compound	case	functional	remark	result
bare ruthenium (0001) substrate	band of the twist of NH2 bonded to two Ru (2 modes per cell) at the reacting site after the step N2H4 → NH2* + NH2* (N2H4 dissociates at its N-N bond), 1.0 nm² cell	rev-vdW-DF2	such values missed their lab check in r2SCAN+rVV10; the product may have lower forms	mean harmonic wavenumber weighted by IR intensity 612 cm^-1
Pd/β-Mo<sub>2</sub>N(001) (single adatom, clean surface)	-	RPBE	the same calculation in r2SCAN+rVV10 missed its lab check on barriers	lowest hopping diffusion barrier 1.234 eV; hopping diffusion barrier E<sub>hop</sub> along the next-easiest direction after the easiest 1.258 eV